BiScTeO6 [P-31c] by DFT-r2SCAN -> O NQCC (absolute value) 6.68 MHz, highest zero-field quadrupole resonance frequency of the O nuclei 1.94 MHz
C16H12FNO3 [P-1] by DFT-HSE06 -> calculated band gap 3.4 eV
Ca3Zn4Ge4 (calcium zinc germanide) [Immm] by DFT-r2SCAN -> Bader volume averaged over Ca sites 13.9 Å3, Bader volume averaged over Zn sites 16.7 Å3, Bader volume averaged over Ge sites 26.5 Å3
Cs3AsO3S [P21/m] by r2SCAN+rVV10 shifted to the HSE06 gap -> photon energy at which the direct absorption coefficient reaches 1 μm⁻¹ 5.23 eV, calculated blueshift of the absorption onset from the bandgap 0.35 eV, photon energy at which the direct absorption coefficient reaches 10 μm⁻¹ 5.82 eV, α at 589 nm (direct transitions only) 0.00 per μm, theoretical maximum power conversion efficiency of a 0.5 μm thick solar cell from direct absorption 0.0 %
Ba2Pt8Ge (barium platinum germanide) [Amm2] by DFT-r2SCAN -> Ge 4p orbital occupancy per atom 2.9, EF-referenced center of mass of the occupied Ge 4p partial DOS -3.91 eV
Rh4AgZnGa2 intermetallic [P4/mmm] by DFT-r2SCAN -> atomic volume 14 A^3/atom
ZrH2I2Br2 [C2/m] by r2SCAN + spin-orbit coupling -> spin-splitting energy ΔE (VB) 0.00 meV, α (VB spin splitting) 0.00 eV Å, spin splitting of the conduction band 0.00 meV, spin-splitting coefficient αCB 0.00 eV Å
Mg2CoZn intermetallic [Imm2] by DFT-r2SCAN -> worst-axis ρ0λ 26.5 ×10⁻¹⁶ Ω m²
SrCeSiO5 [C2/c] by DFT-r2SCAN -> atomic volume 15 A^3/atom
Nd2Te4O11 [C2/c] by DFT-r2SCAN -> stiffness coefficient c11 149 GPa, stiffness coefficient c12 33.5 GPa, stiffness coefficient c13 35.2 GPa, stiffness coefficient c22 99.3 GPa, stiffness coefficient c23 40.1 GPa, stiffness coefficient c33 72.3 GPa
Mg4RuPtGe2 (magnesium ruthenium platinum germanide) [P-6m2] by DFT-r2SCAN -> first-neighbor distance r(Pt–Ge) 2.48 Å, first-neighbor distance r(Ru–Ge) 2.48 Å, first-neighbor distance r(Mg–Ge) 2.87 Å, Mg–Mg nearest-neighbor distance 2.87 Å
TaMoB (tantalum molybdenum boride) [Cmcm] by DFT-r2SCAN (remark: metallic, and in good metals electrons carry most of the heat) -> bulk modulus divided by modulus of rigidity 1.61, longitudinal speed of sound 6.48 km/s, shear wave velocity 3.77 km/s, average sound velocity 4.19 km/s, Debye temperature TD 533 K, amorphous limit of the lattice thermal conductivity 1.4 W/mK
Sc4AuInC2 [P-6m2] by DFT-r2SCAN -> Sc 3d orbital occupancy per atom 1.7, Au 5d orbital occupancy per atom 9.7, EF-referenced center of mass of the occupied Au 5d partial DOS -4.93 eV, In 5s orbital occupancy per atom 1.3, EF-referenced center of mass of the occupied In 5s partial DOS -4.94 eV, In 5p orbital occupancy per atom 2.4
ZrPd12Au6 intermetallic [R-3] by DFT-r2SCAN -> orbital-resolved DOS at EF for Zr 4d (eV⁻¹ per Zr atom) 0.20, orbital-resolved DOS at EF for Pd 4d (eV⁻¹ per Pd atom) 0.41, orbital-resolved DOS at EF for Au 5d (eV⁻¹ per Au atom) 0.11
WO(P2O7) [C2/m] by r2SCAN+rVV10 -> average partial charge on tungsten by Bader partitioning 3.20 e, average partial charge on phosphorus by Bader partitioning 3.91 e, average partial charge on oxygen by Bader partitioning -1.38 e
Cs2NaRhI6 (cesium sodium rhodium iodide) [Fm-3m] by r2SCAN+rVV10 -> formation energy -1.1 eV per atom